(2×1) phase of H-covered Si(001), band of the bend of SiH bonded to two Si (the higher in wavenumber of 2 such; one mode per cell) at the reacting site after the step H* + H* → H2(g) (with both atoms from the first of two neighbouring top atoms that aren't dimerised (SiH-H and SiH-H); each site atom also has an outer H), 2.4 nm² supercell
functional: DFT (PBEsol)
remark: not checked against measurements; the product may have lower forms
IR band intensity per simulation cell (electric field along the surface normal): 0.0 km/mol